Simulation summary

SrBi₂O₆ (P3̄1m) by r2SCAN => calculated density 6.91 g/cm3, signed distance to the hull of all other phases (positive above) 22 meV/atom, cohesive energy Ec 4.06 eV/atom
Sc₃CrO₆ (R3̄), temperature: 300 by Boltzmann equation in r2SCAN (remark: without scattering by spins) => orientationally averaged κ_lat at 300 K from r2SCAN 18.8 W/m·K, minimum over directions of the lattice thermal conductivity κl at 300 K from r2SCAN Boltzmann transport 17.35 W/m·K, ratio of κL in the most conductive direction to that in the least conductive at 300 K (Boltzmann transport, r²SCAN) 1.13